Simulation summary

| Compound | Symmetry | Case | Theory | Result |
|---|---|---|---|---|
| AsBa2GaPt6 | #166 | - | BEEF-vdW | density of states within about 0.2 eV of the Fermi level 0.425 states/eV per atom |
| Co3Ru2(1 0 0) surface | #12 | d_slab = 7.2 Å | r2SCAN meta-GGA | density of states within about 0.2 eV of the Fermi level 0.889 states/eV per atom; spin polarisation near the Fermi level -3.39 %; largest spin moment on one atom 2.092 μB |